crystal, space group, case, method, remark, result
Nb8Ag, I4/mmm, -, HSE06, -, volume 18 Å³/atom
cubic Ta2MoIr, "Fm-3m, cubic", -, PET-MAD-S 1.6 (machine-learned potential), -, lowest optical phonon at the zone centre (negative if imaginary) 118.0 cm⁻¹
hexagonal Mg2TaAlB8, "P6/mmm, hexagonal", -, HSE06, -, density of states within about 0.4 eV of the Fermi level 0.133 states/eV per atom; shear modulus (Hill average) 157.1 GPa; Young's modulus (Hill average) 372.1 GPa; elastic constant C11 602.9 GPa; elastic constant C12 69.13 GPa; elastic constant C13 18.29 GPa
tetragonal GeNb2GaSb2, "P-4m2, tetragonal", -, PBEsol, -, density of states within about 0.4 eV of the Fermi level 0.366 states/eV per atom; highest zone-centre vibration of the computed cell 257.3 cm⁻¹
Ca2Mn4N2AsP, Amm2, -, PBEsol, not the ground state, net magnetic moment 0.4 μB/atom
tetragonal Cd2SnSiN4, "I-4, tetragonal", -, HISS, -, theoretical band gap 2.4 eV
orthorhombic ScGaAl3As5, "Imm2, orthorhombic", -, PBEsol, without LO-TO splitting, highest zone-center phonon frequency 378 cm-1
tetragonal Sr3PbSe4, "P4/mmm, tetragonal", -, TM, -, hole mass (harmonic mean over directions) 0.242 m_e
rhombohedral MgCd3Ge8, "R-3m, rhombohedral", -, PBEsol+D3(BJ), doubtful: it includes the strain energy of another functional's geometry, formation energy 0.1 eV/atom
orthorhombic TiCrRu5Ir, "Amm2, orthorhombic", at 16 GPa, HSE06, -, volume 13 Å³/atom
tetragonal scheelite BiVO4, I41/a, -1% biaxial strain in the (001) plane, r²SCAN, -, strain normal to the (001) plane 1.115 %
hexagonal TiAg5, "P-62m, hexagonal", on the lattice of ScAg5, HSE06, -, theoretical band gap 0.0 eV
orthorhombic Ba4P2O, "Cmce, orthorhombic", -, HISS+SOC, -, theoretical band gap 1.8 eV
rhombohedral ScSiSe3, "R-3, rhombohedral", -, rVV10, -, theoretical band gap 1.2 eV
tetragonal PdPt5Sn2, "I4/mmm, tetragonal", -, revTPSS, -, density of states within about 0.4 eV of the Fermi level 0.337 states/eV per atom
Cu3Au2Sn, C2/m, -3% biaxial strain in the (010) plane, r²SCAN, -, density of states within about 0.2 eV of the Fermi level 0.297 states/eV per atom